ScF3(100) at its fivefold site, ligand transfer F* + Ga(CH3)3 → CH3* + GaF(CH3)2, which hands CH3 to a top Sc atom (originally bonded to 5 F), 1.62 nm^2 surface supercell / r²SCAN+rVV10 / Bader charge of the reacting Sc at the TS 2.21 e / Bader charge of the reacting F at the TS -0.77 e / Bader charge of the reacting Ga at the TS 1.57 e / Bader charge of the reacting C at the TS -0.56 e